Computed values

An O atom (bonded to 2 In and 1 Ga; 3.60 Å from the defect) at interstitial H (charge -1; as H on metal; nearest metals Zn at 1.7 Å, In at 2.1 Å, Zn at 2.9 Å, Ga at 3.0 Å and In at 3.2 Å) in amorphous InGaZnO4 was studied in LAK on r2SCAN geometries (remark: such values missed their lab check; a learned potential made the glass; usually not the lowest form at this charge; includes a lasting rearrangement of the glass), where its ¹⁷O quadrupolar coupling constant C_Q equals 4.30 MHz.

Within r2SCAN on HSE06 geometries, Si-site Ge next to an O self-interstitial (Ge_Si–O_i) in α-quartz silicon(IV) oxide [P3221] (charge +1, spin 1/2, about C1 symmetry, nucleus: Si with 4 O at 1.60 to 1.63 Å, 4.71 Å from the atom with the most spin) (remark: the isotropic part lacks core polarization) is found to have an A_iso(²⁹Si) of -0.34 MHz and an axial component b of the ²⁹Si hyperfine tensor (A∥ = a + 2b) of -0.30 MHz.